r2SCAN+rVV10 gives the etch step (*Si)CF3 + F2(g) → *SiF + CF4(g) (F2 breaking the last C-Si back bond; once the site has reacted with 2 F2; C in place of the reacting Si atom) on Si(100)-(2×1), with one F on each dimer atom (1.18 nm² cell) (remark: may include the relief of strain in an etched pit) a ZPE(separated products) − ZPE(separated reactants) of 0.08 eV.